| compound | symmetry | case | theory | result | expt. |
|---|---|---|---|---|---|
| Be2CaO3 | Cmc21 | - | DFT-HSE06 | calculated smallest valence-to-conduction band separation at the same k-point 6.63 eV; mass density 3.24 g/cm3; energy relative to the most stable decomposition products 46 meV/atom | - |
| Mn7O8 | P-42m | - | r2SCAN+U | calculated smallest valence-to-conduction band separation at the same k-point 0.67 eV | - |
| CLaO | C2/m | - | DFT-HSE06 | calculated smallest valence-to-conduction band separation at the same k-point 4.42 eV | - |
| KCl3 | Pccm | - | DFT-HSE06 | calculated smallest valence-to-conduction band separation at the same k-point 3.13 eV | - |
| SrMn2Bi2 | P-3m1 | - | DFT-r2SCAN | calculated smallest valence-to-conduction band separation at the same k-point 0.80 eV | - |
| CsF4Sc | P4/mmm | - | DFT-HSE06 | calculated smallest valence-to-conduction band separation at the same k-point 8.42 eV | - |
| ILuO4Y2 | Cmcm | - | DFT-HSE06 | calculated smallest valence-to-conduction band separation at the same k-point 5.59 eV; mass density 6.48 g/cm3; energy relative to the most stable decomposition products 41 meV/atom | - |
| BiBrO | R-3m | spin polarisation off | DFT-PBE | calculated smallest valence-to-conduction band separation at the same k-point 2.64 eV | BiBrO (P4/nmm): smallest direct gap 3.0 eV (293 K, optical absorption) |